formula & symmetry & system & method & remark & result \\
\hline
TiSi2 & Fddd & O trapped at a vacancy of Si, O next to 1 Si and 2 Ti & r²SCAN & not checked against measurements & vacancy trapping energy of interstitial oxygen neglecting zero-point energy (positive when trapping is favorable) 2.00 eV; E_bind(O_i–vacancy) incl. ZPE (attraction positive) 2.00 eV \\
AlN2Ti & I41/amd & O bound to the Al vacancy, O coordinated by 2 Al, 3 Ti and 1 N, host N displaced from its lattice sites & RPBE on rescaled r2SCAN geometries & not checked against measurements; a site further from the vacancy may bind it more; the lone vacancy reconstructs, with one Ti atom moved from its own site to a site of Al & vacancy trapping energy of interstitial oxygen neglecting zero-point energy (positive when trapping is favorable) -0.23 eV; trapping energy of interstitial oxygen at the vacancy (positive if trapping is favourable, including r2SCAN zero-point energy) -0.23 eV \\
Mo3Si & Pm-3n & O trapped at a vacancy of Mo, O next to 1 Si and 2 Mo & r2SCAN+rVV10 on rescaled r2SCAN geometries & not checked against measurements & vacancy trapping energy of interstitial oxygen neglecting zero-point energy (positive when trapping is favorable) 2.18 eV; trapping energy of interstitial oxygen at the vacancy (positive if trapping is favourable, including r2SCAN zero-point energy) 2.21 eV \\
TaC & Fm-3m & O trapped at a vacancy of C, O next to 6 Ta & PBEsol on rescaled r2SCAN geometries & not checked against measurements & vacancy trapping energy of interstitial oxygen neglecting zero-point energy (positive when trapping is favorable) 4.86 eV; trapping energy of interstitial oxygen at the vacancy (positive if trapping is favourable, including r2SCAN zero-point energy) 4.93 eV \\
Ni3Si & Pm-3m & O trapped at a vacancy of Si, O next to 4 Ni & RPBE on rescaled r2SCAN geometries & not checked against measurements & vacancy trapping energy of interstitial oxygen neglecting zero-point energy (positive when trapping is favorable) 1.28 eV; trapping energy of interstitial oxygen at the vacancy (positive if trapping is favourable, including r2SCAN zero-point energy) 1.32 eV \\